DFT results

low-density a-InGaZnO4 (ρ = 4.75 g/cm³), O atom (bonded to 2 In and 1 Ga; 3.37 Å from the defect) at interstitial H (charge +1; as a hydroxyl; nearest metals In at 2.8 Å, In at 2.8 Å, Ga at 2.8 Å, In at 2.9 Å and Ga at 2.9 Å); r2SCAN (remark: not checked against measurements; a learned potential made the glass; without the cell's charged background, about 0.2 eV higher per unit of positive charge; with the core hole its sign may differ); initial-state oxygen 1s core-electron binding energy minus its mean value in the film without defects -0.39 eV; change in the atom's initial-state O 1s binding energy on introducing the defect 0.16 eV